Simulation summary

1. Mg2Ga9Al (P4/mmm, No. 123), neutral missing Ga atom (v_Ga) (site 1 of 4), 24-atom supercell, referenced to the pure elements: optB88-vdW (remark: doubtful: it includes the strain energy of another functional's geometry) formation enthalpy -0.1 eV
2. HgCN2 (P21/c), Bi substituting for Hg, 1 in 8: hybrid DFT (HSE06) (remark: doubtful) calculated widest band gap in the vicinity of the Fermi level 1.472 eV